Within r2SCAN+D4, V₁₃O₃₁ [#174] (remark: the magnetic order is undecided) is found to have a total magnetic moment per atom of 0.1 μB per atom.

Within r2SCAN+rVV10, Be₂MgP₂ [#164] is found to have a total magnetic moment per atom of 0.0 μB per atom.

Within r2SCAN+rVV10, Ca₁₆Si₃Sb₂Te₇ [#1] is found to have a total magnetic moment per atom of 0.0 μB per atom.

Within r2SCAN, Pt₄Si [#141] is found to have a total magnetic moment per atom of 0.0 μB per atom.